Computed values

Task: estimate the r2SCAN on HSE06 geometries result for F on O's site in monoclinic HfO2 (space group P21/c) (charge 0, spin 1/2, on the O site with 3 Hf at a mean 2.08 Å, about C1 symmetry, nucleus: Hf with 7 O at 2.06 to 2.28 Å, 3.27 Å from the atom with the most spin) (remark: hardly checked against measurements for such a metal; the orbital term is left out, and may be large; the isotropic part lacks core polarization).
Answer: isotropic ¹⁷⁷Hf hyperfine coupling a -10.8 MHz and axial ¹⁷⁷Hf hyperfine coupling b (A∥ = a + 2b) 1.97 MHz

Task: estimate the PBEsol on HSE06 geometries result for the Oᵢ-Oᵢ complex in HfZrO₄ (hafnium zirconate) (space group Pc) (polar orthorhombic phase, Hf and Zr in alternate (001) planes, charge -1, spin 1/2, about C1 symmetry, nucleus: Hf with 7 O at 2.06 to 2.24 Å, 2.06 Å from the atom with the most spin) (remark: this charge is never the stable one; the isotropic part lacks core polarization).
Answer: isotropic ¹⁷⁷Hf hyperfine coupling a -7.94 MHz and axial ¹⁷⁷Hf hyperfine coupling b (A∥ = a + 2b) -0.30 MHz

Q: What does DD-PBE0 on HSE06 geometries give for a V_Si center in HfSiO₄ (hafnium orthosilicate) (space group I4₁/amd) (charge -3, spin 1/2, about Cs symmetry, nucleus: Hf with 8 O at 1.91 to 2.35 Å, 4.5 Å from the atom with the most spin) (remark: this charge is never the stable one; the isotropic part lacks core polarization)?
A: The isotropic ¹⁷⁷Hf hyperfine coupling a is 4.18 MHz and the axial ¹⁷⁷Hf hyperfine coupling b (A∥ = a + 2b) is 0.47 MHz.